Calculated properties

* bare Mo(110), reaction Mo(NtBu)2(NMe2)2 → Mo(NtBu)2(NMe2)* + NMe2* (Mo(NtBu)2(NMe2)2 = bis(tert-butylimido)bis(dimethylamido)molybdenum) at a full inhibitor layer of trimethoxy(propyl)silane (bound by Si(nPr)(OMe)3 → SiC5H13O2* + CH2O* + ½ H2; 2.0 per nm²), 1.54 nm² cell: r²SCAN+rVV10 (remark: not checked against measurements; a product has no bond to the surface, and might desorb; the inhibitors move aside, over an unknown barrier) reaction energy from the separated reactants to the adsorbed products 0.60 eV
* bare (0001) face of ruthenium, reaction [C5H14NSi]* + HfCpCl3 → Cl* + [C5H14NSi]Hf(C5H5)Cl2* (HfCpCl3 = trichloro(cyclopentadienyl)hafnium) at a full inhibitor layer of (dimethylamino)trimethylsilane (bound by SiMe3(NMe2) → SiC5H14N* + ½ H2; 1.9 per nm²), in-plane cell area 1.57 nm²: rev-vdW-DF2//r²SCAN+rVV10 (remark: not checked against measurements) reaction energy from the separated reactants to the adsorbed products 0.09 eV
* dissociation of Ta(NH3)Br3* into Ta(NH2)Br3* and H* on N-terminated ε-TaN(10-11): RPBE//rev-vdW-DF2 (remark: this method puts whole depositions too far uphill) ΔE of reaction with adsorbates at infinite separation -0.96 eV
* amorphous SiO2 with a methylated surface, used as a model of SiOCH, having 2.8 Si-CH3 and 1.4 OH per square nanometer, reaction O-H* + PCl3 → O-PCl2* + HCl, in-plane cell area 1.45 nm²: ωB97M-V//r²SCAN+rVV10 (remark: not checked against measurements; one patch of a glass that a learned potential made; the slab may have a lower form) reaction energy from the separated reactants to the adsorbed products -0.63 eV, net reaction energy with reactants and products at infinite separation -0.36 eV, desorption energy of the gaseous by-product 0.27 eV
* step NH3* + Cl* → NH2* + HCl* on Rh(111) with a preadsorbed Cl coverage of 6.0 nm⁻², slab cell with a surface area of 1.01 nm²: RPBE//rev-vdW-DF2 (remark: not checked against measurements) ΔE of reaction with adsorbates at infinite separation 1.41 eV